[rev-vdW-DF2] AbC AcB-stacked antiparallel bilayer HfS2, with -2% biaxial strain applied, stacking notation starts at the bottom, capitals mark anions (remark: not checked against measurements): valence band maximum relative to the vacuum above = -6.277 eV, conduction band minimum relative to the vacuum above = -5.436 eV
[r²SCAN+rVV10] α-cristobalite SiO2(101) with a single-silanol surface concentration of 4.9 × 10¹⁴ cm⁻², reaction O-H* + SiH3(NSi2H6) → O-SiH2(NSi2H6)* + H2 (first ligand exchange), in-plane supercell area of 1.63 nm² (remark: not checked against measurements; includes a rearrangement after desorption): desorption energy of the gaseous product = -0.14 eV
[PBEsol (partly with r²SCAN force constants) + T-matrix and Boltzmann transport] 4H-SiC (P63mc), Mg_C defect, polytype 4H, site C(k), defect charge +4, Mg relaxed off-site (akin to interstitial + adjacent vacancy), defect density 1e20 cm^-3, scattering by free carriers excluded, direction-averaged (remark: the same calculation in r2SCAN missed its lab check on dopants that give free carriers; the defect's scattering is probably a little low; from a small supercell, whose images affect the defect strongly; rough, as an atom is too loosely held to be harmonic): lattice thermal conductivity at 300 K (with only the defect's force-constant change) = 137 W/(m K)
[scalar-relativistic MP2] an isolated pair of neutral Nb and Bi atoms, lowest electronic state found, relative to the separate atoms (remark: not checked against measurements; lacks spin-orbit coupling, which matters here): interaction energy (1.1 Å apart) = 197.1 eV, interaction energy (1.2 Å apart) = 132.1 eV, interaction energy (1.3 Å apart) = 89.42 eV, interaction energy (1.4 Å apart) = 60.50 eV, interaction energy (1.6 Å apart) = 26.56 eV, interaction energy (1.8 Å apart) = 10.32 eV
[LAK on r²SCAN geometries] indium gallium oxide (amorphous, 1 In per 1 Ga), Ga atom (bonded to 5 O; 3.79 Å from the defect) at an O vacancy (charge 0; the missing O was bonded to 1 In and 2 Ga; nearest metals Ga at 1.6 Å, In at 1.6 Å, Ga at 2.7 Å, Ga at 3.0 Å and In at 3.2 Å) (remark: such values missed their lab check; a learned potential made the glass): quadrupole coupling C_Q of ⁷¹Ga = -14.2 MHz
[optB88-vdW//rev-vdW-DF2] NH2* + O* → NH* + OH* on CoSi(100) (Co/Si termination) (remark: the same calculation in rev-vdW-DF2 missed its lab check): activation barrier from the separately adsorbed reactants = 1.19 eV
[B3LYP-D4/C-PCM] the transition state in the aqueous cleavage of the Ga-O bond of Ga(OH)2(H2O)-OGa(OH)2(H2O) (a cluster model of Ga2O3) by acid hydrolysis with H3O⁺, 3 further explicit waters, etchant at 1 mol/L, hydrolysis; at this point: Ga-O breaks: Ga-O distance (bond to the leaving group) = 2.870 Å, magnitude of the imaginary frequency = 64 cm-1
[transition-state theory on r²SCAN+rVV10] clean W(110), reaction [C5H7O2]* + Ru(tmm)(CO)3 → [C5H7O2]Ru(tmm)(CO)2* + CO (Ru(tmm)(CO)3 = tricarbonyl(trimethylenemethane)ruthenium) at a full inhibitor layer of acetylacetone (enol) (bound by Hacac → C5H7O2* + ½ H2; 2.7 per nm²), supercell area 1.48 nm², p_gas = 10 Pa (remark: not checked against measurements; a higher saddle may lie on the way; from a constrained structure, not a true saddle; the top may be a constrained point on the way into the layer; with estimated vibrations): Arrhenius activation energy of the reaction from the adsorbed state (250 °C) = 2.39 eV, log10 of the prefactor of the reaction from the adsorbed state in s⁻¹ (250 °C) = 9.8, log10 of the rate constant of the reaction from the adsorbed state in s⁻¹ (250 °C) = -13.2, log10 of the reverse rate constant in s⁻¹ (250 °C) = -1.7, log10 of the reaction probability per collision (250 °C) = -27.1
[PBE0-D3(BJ)/SMD//B3LYP-D4 with 12 explicit outer waters] complex formation step C7H6N2 + [Ru(H2O)6]³⁺ ⇌ [Ru(C7H6N2)(H2O)5]³⁺ + H2O in aqueous medium, ligand, in any protonation state: benzimidazole (remark: the same calculation in ωB97M-V/SMD missed its lab check; the method's mean absolute error on like measurements is 2.2 log units): log10 of the binding constant at 25 °C = 9.7
[PBE0-D3(BJ)//ωB97X-D3(BJ)] gas-phase dissociative ionization e⁻ + SnMe3(dmp) → SnMe3⁺ + dmp + 2 e⁻, dmp: 3-dimethylaminopropyl (remark: not checked against measurements): thermochemical threshold energy at 0 K = 9.09 eV
[r²SCAN+rVV10//rev-vdW-DF2] sublimation 1/2 Zn2(C8H18NO)2(Et)2(s) → ZnC10H23NO(g) (C8H18NO has SMILES CC(CN(C)C)C(C)(C)[O-]), molecular crystal in the P21/c structure, primitive cell of 2 formula units (remark: the same calculation in rev-vdW-DF2 missed its lab check on differences between like compounds): static sublimation energy (no vibrations) = 166.9 kJ/mol, sublimation enthalpy at 298 K = 163.0 kJ/mol
[PBEsol with a finer k-mesh on r²SCAN+rVV10 geometries] a shorted capacitor of polar (Pca21) Hf0.5Zr0.5O2 (001) between Ti-ended TiN(111) electrodes, 8 cation planes thick, ordered alloy, rock-salt TiN strained to fit the film, abrupt single-domain model, polarization counted from cubic fluorite, with 1/6 O removed for each outermost cation at its top interface, polarized away from the top interface (remark: the same calculation in HSE06 missed its lab check; the film became distorted at an interface): electron barrier (interface that the polarization points away from) = 0.68 eV, electron barrier (interface that the polarization points toward) = 0.43 eV, hole barrier (interface that the polarization points away from) = 3.33 eV, hole barrier (interface that the polarization points toward) = 3.57 eV
[rev-vdW-DF2] elementary step CH2C(O)CHC(CH2)O* + * → CH2C(O)CHC(CH)O* + H* on Co(0001): C-H distance in the transition state (breaking bond) = 1.76 Å, magnitude of the transition state's imaginary frequency (rigid slab) = 805 cm-1, net Bader charge on the adsorbate in the transition state = -1.68 e, zero-point correction to the forward barrier = -0.16 eV
[r²SCAN+rVV10] free-standing (011) slab of polar orthorhombic (Pca21) Hf0.5Zr0.5O2 with 8 cation layers, polar axis ∥ c, alternating Hf/Zr planes, 1 × (O → 2 F) per face per 37 Å², +/− faces from as-cut P (remark: not checked against measurements; the film left that phase as it relaxed, and what it became depends on the search): spacing between cation layers 1 and 2 (counted from the polarization's positive face) = 1.473 Å, spacing between cation layers 2 and 3 (counted from the polarization's positive face) = 1.983 Å, spacing between cation layers 3 and 4 (counted from the polarization's positive face) = 1.691 Å, spacing between cation layers 4 and 5 (counted from the polarization's positive face) = 1.941 Å, spacing between cation layers 5 and 6 (counted from the polarization's positive face) = 1.753 Å, spacing between cation layers 6 and 7 (counted from the polarization's positive face) = 1.952 Å
[rev-vdW-DF2] the reaction CO2* → CO* + O* on Rh(111) precovered with 6.0 CO per nm², 1.01 nm² cell: O-C distance in the transition state (breaking bond) = 1.80 Å, magnitude of the transition state's imaginary frequency (rigid slab) = 423 cm-1, net Bader charge on the adsorbate in the transition state = -0.63 e, zero-point correction to the forward barrier = -0.07 eV
[DFT-r2SCAN] amorphous InGaZnO_x (In/Ga/Zn molar ratio 1/3/2), O atom (bonded to 2 In and 1 Zn; 3.56 Å from the defect) at an O vacancy holding two H (charge 0; as two H on metals; the missing O was bonded to 2 In and 1 Ga; nearest metals In at 1.8 Å, Ga at 1.8 Å, In at 2.3 Å, Ga at 3.1 Å and Ga at 3.2 Å) (remark: such values missed their lab check; a learned potential made the glass): quadrupole coupling C_Q of ¹⁷O = 6.18 MHz, field-gradient asymmetry η = 0.40